DFT results

1. Fe3C-type Pt$_3$Si: r2SCAN (remark: without LO-TO splitting) highest-frequency Γ mode without LO–TO splitting 399 cm-1
2. AgCu$_2$SbS$_4$ in I$\bar{4}$2m, tetragonal: r2SCAN (remark: without LO-TO splitting) highest-frequency Γ mode without LO–TO splitting 328 cm-1
3. Y6SbO12 in R-3: r2SCAN (remark: without LO-TO splitting) highest-frequency Γ mode without LO–TO splitting 690 cm-1
4. Ag$_2$BiAlS$_4$ in Pmn2$_1$, orthorhombic: r2SCAN (remark: without LO-TO splitting) highest-frequency Γ mode without LO–TO splitting 458 cm-1
5. BaGdAgS3 in Cmcm: r2SCAN+rVV10 (remark: without LO-TO splitting) highest-frequency Γ mode without LO–TO splitting 288 cm-1
6. 6H-perovskite Ba$_3$ZnSb$_2$O$_9$: r2SCAN (remark: without LO-TO splitting) highest-frequency Γ mode without LO–TO splitting 754 cm-1
7. CaSeO$_4$ in Cmce, orthorhombic: r2SCAN (remark: without LO-TO splitting) highest-frequency Γ mode without LO–TO splitting 920 cm-1
8. Ba2TeO5 in C2/c: r2SCAN (remark: has imaginary modes; without LO-TO splitting) highest-frequency Γ mode without LO–TO splitting 705 cm-1
9. MgBe$_2$Se$_3$ in Cc, monoclinic: r2SCAN (remark: without LO-TO splitting) highest-frequency Γ mode without LO–TO splitting 507 cm-1
10. Co$_4$SnSb$_{12}$ in Im$\bar{3}$, cubic: r2SCAN (remark: has imaginary modes; without LO-TO splitting) highest-frequency Γ mode without LO–TO splitting 251 cm-1
11. TbNbO4 in C2/c: r2SCAN (remark: without LO-TO splitting) highest-frequency Γ mode without LO–TO splitting 812 cm-1
12. K$_2$SnAs$_2$S$_6$ in P$\bar{3}$, trigonal: r2SCAN+rVV10 (remark: without LO-TO splitting) highest-frequency Γ mode without LO–TO splitting 402 cm-1